Computed values

Calculations on the Y5Ge3/Ge(001) metal-semiconductor junction with r²SCAN yield an areal energy density of the interface of 0.21 J m-2.
With r2SCAN+rVV10, we obtain for hexagonal V2AlC(0001)/monoclinic ScAl3N4(010) [wurtzite (11-20)] (remark: this method failed a lab check: work of separation) a separation work of 2.62 J m-2.